Simulation summary

Compound & Symmetry & Case & Theory & Result \\
\hline
Ga2MnS2Se2 & C2 & - & r²SCAN+rVV10 & largest spin moment on one atom 4.365 μB \\
Zr3ZnIn2 & P4/mmm & (110) surface, 6.5 Å film & HISS & density of states within about 0.2 eV of the Fermi level 0.703 states/eV per atom \\